DFT results

r²SCAN+U run on monoclinic BaSrCuO3 (C2/m) finished: theoretical band gap = 1.66 eV
DFT-HSE06 run on tetragonal AlTi2O4 (I-4) finished: theoretical band gap = 1.14 eV
DFT-r2SCAN run on orthorhombic YSc2Rh (Cmcm) finished: theoretical band gap = 0.00 eV
DFT-HSE06 run on Sr2PtI (P21/m) finished: theoretical band gap = 0.00 eV
DFT-HSE06 run on orthorhombic Ba7SbSe5 (Cmcm) finished: theoretical band gap = 0.09 eV
DFT-HSE06 run on L10 AgAu (P4/mmm) finished: theoretical band gap = 0.00 eV
DFT-r2SCAN run on V2GaSn2 (Cmce) finished: theoretical band gap = 0.00 eV
DFT-HSE06 run on tetragonal Rb4PuF10 (P4/m) finished: theoretical band gap = 3.76 eV
GW (G0W0 from r²SCAN) run on tetragonal BeCdSn2As4 (I-42m) finished: theoretical band gap = 0.67 eV
DFT-HSE06 run on orthorhombic InSnF3 (Cmc21) finished: theoretical band gap = 3.08 eV
DFT-HSE06 run on LiAm2Br6 (C2/m) finished: theoretical band gap = 0.00 eV
DFT-HSE06 run on hexagonal Na3La5Cl18 (P-6) finished: theoretical band gap = 5.74 eV
DFT-HSE06 run on monoclinic NaCrSnS4 (Pm) finished: theoretical band gap = 1.92 eV
DFT-HSE06 run on triclinic AgH3C5O3S (P-1) finished: theoretical band gap = 3.71 eV
DFT-HSE06 run on MnI2Br5 (I4) finished: theoretical band gap = 0.00 eV
DFT-HSE06 run on trigonal NaMgUBr6 (P-31c) finished: theoretical band gap = 3.03 eV